Computed values

beta-BeO2H2, at a temperature of 300 K | r²SCAN | frequency below which phonons contribute 50% of κL in 100 nm grains: 128 cm⁻¹ | frequency below which phonons contribute 90% of κL in 100 nm grains: 322 cm⁻¹
K3SbS4 (Cmc2_1), electrons as charge carriers | HSE06+SOC | largest ratio of power factor to scattering time at 300 K: 5.5 ×10¹⁰ W/(m K² s) | largest ratio of power factor to scattering time at 600 K: 9.9 ×10¹⁰ W/(m K² s) | largest ratio of power factor to scattering time at 900 K: 9.9 ×10¹⁰ W/(m K² s)
BiMgCa2N (P4/mmm), holes | r²SCAN+SOC (remark: The undoped crystal's own electrons and holes change the coefficient by 10 μV/K or more up to 10²⁰ per cm³ at 300 K, up to 10²⁰ at 600 K and up to 10²⁰ at 900 K, and the second set's often at heavier doping and lower temperature too. Those values hang on the overlap, and on giving electrons and holes the same relaxation time. r2SCAN can close a real gap. HSE06 gives these bands no gap) | largest ratio of power factor to scattering time at 300 K: 2.3 ×10¹⁰ W/(m K² s) | largest ratio of power factor to scattering time at 600 K: 6.4 ×10¹⁰ W/(m K² s) | largest ratio of power factor to scattering time at 900 K: 13 ×10¹⁰ W/(m K² s)
GaSr2BaO4F (I4/mcm) | r²SCAN | vibrational free energy at 50 K: 48 meV/atom | vibrational free energy at 100 K: 46 meV/atom | vibrational free energy at 200 K: 33 meV/atom | vibrational free energy at 298 K: 10 meV/atom | vibrational free energy at 600 K: -99 meV/atom | vibrational free energy at 1000 K: -301 meV/atom
Cs2Li14Pb3O14 (Immm), electrons | HSE06+SOC | Seebeck coefficient S at T = 600 K and doping concentration 1e+18 cm⁻³: -516 μV/K | Seebeck coefficient S at T = 600 K and doping concentration 1e+19 cm⁻³: -320 μV/K | Seebeck coefficient S at T = 600 K and doping concentration 1e+20 cm⁻³: -142 μV/K | Seebeck coefficient S at T = 600 K and doping concentration 1e+21 cm⁻³: -38 μV/K
IrFeZnO6 (P-31c) | r²SCAN+U | √⟨u_c²⟩ of Zn at 298 K: 0.092 angstrom | u_rms,⊥c(Zn, 298 K): 0.093 angstrom | √⟨u_c²⟩ of Fe at 298 K: 0.082 angstrom | u_rms,⊥c(Fe, 298 K): 0.073 angstrom | √⟨u_c²⟩ of Ir at 298 K: 0.072 angstrom | u_rms,⊥c(Ir, 298 K): 0.065 angstrom
FeLaBa2O6 (Fm-3m), at a temperature of 300 K | r²SCAN+U | phonon thermal conductivity: 3.5 W/(m·K) | monoisotopic lattice thermal conductivity: 3.6 W/(m·K) | κL at 100 nm grain size: 3.0 W/(m·K) | lattice thermal diffusivity: 1.5 mm²/s | heat capacity at constant volume (Cv): 2.34 MJ/(m³ K) | heat-capacity-weighted anharmonic linewidth-to-frequency ratio in percent: 2.5
Ba4As2Se (Fd-3m) | r²SCAN+rVV10 | vibrational free energy at 50 K: 15 meV/atom | vibrational free energy at 100 K: 7 meV/atom | vibrational free energy at 200 K: -26 meV/atom | vibrational free energy at 298 K: -70 meV/atom | vibrational free energy at 600 K: -250 meV/atom | vibrational free energy at 1000 K: -550 meV/atom